Simulation summary

bixbyite In2O3, gallium substituting for indium neighboring aluminum substituting for indium, charge +1, spin 1/2, on the In site with 6 O at a mean 2.18 Å and the In site with 6 O at a mean 2.19 Å, about C1 symmetry, nucleus: In with 6 O at 2.12 to 2.22 Å, 2.22 Å from the atom with the most spin by r2SCAN on HSE06 geometries (remark: the isotropic part lacks core polarization) → ¹¹⁵In isotropic hyperfine constant -105 MHz, anisotropic ¹¹⁵In hyperfine interaction constant b (A∥ = a + 2b) -3.02 MHz